gas-phase reaction GaH2(NEtMe) → GaH3 + MeN=CHMe / ωB97M-V//PBE0-D3(BJ) (remark: not checked against measurements) / HTS − H_reactants at 298 K, single step: 144.1 kJ mol⁻¹ / GTS − G_reactants at 298 K and 1 bar, single step: 147 kJ mol⁻¹ / GTS − G_reactants at 500 K and 1 bar, single step: 149 kJ mol⁻¹ / GTS − G_reactants at 700 K and 1 bar, single step: 150 kJ mol⁻¹
gas-phase reaction Zr(OiPr)4 + HF → ZrF(OiPr)3 + iPrOH / ωB97M(2)//PBE0-D3(BJ) (remark: not checked against measurements; the reactants first form a complex; the barrier from the reactants' complex may be much higher) / Δ‡H (one step, 298 K, from separated reactants): -43.0 kJ mol⁻¹